DFT results

S substituting for I in Na2TcI6 (R-3) (1 in 24) was studied in OFR2, where its DOS near E_F (about ±0.4 eV) equals 0.736 states/eV per atom.
Ir2CoAlY2 (C2/m, no. 12) was studied in PBEsol, where its DOS near E_F (about ±0.4 eV) equals 0.870 states/eV per atom and its formation energy referenced to the R-3m phases of Y2AlCo3 and Y2AlIr3 equals -25.91 meV/atom.
C substituting for N (site 3 of 3) in Hf3ZrN3 (R3m) (1 in 12) was studied in PBEsol, where its DOS near E_F (about ±0.4 eV) equals 0.438 states/eV per atom.
Within PBEsol, AlSc6Mg5 (Cmmm, no. 65) is found to have a DOS near E_F (about ±0.4 eV) of 0.980 states/eV per atom.
Within r²SCAN, HfW2TiO8 (Cmm2) is found to have a DOS near E_F (about ±0.4 eV) of 0.329 states/eV per atom.
Within HSE06, a bismuth dopant on a tellurium site (BiTe) (site 2 of 7) in Mo2Ti2SeTe7 (P3m1, no. 156) (1 in 21) is found to have a DOS near E_F (about ±0.4 eV) of 0.215 states/eV per atom.
Within r²SCAN+D3(BJ)-ATM, Zn2Ir2LaB (P4/mmm, no. 123) is found to have a DOS near E_F (about ±0.4 eV) of 0.263 states/eV per atom.
Within r²SCAN, a neutral nickel monovacancy (VNi) in Al2NiPd3Zr2 (P3m1, no. 156) (32-atom cell) is found to have a DOS near E_F (about ±0.4 eV) of 0.581 states/eV per atom.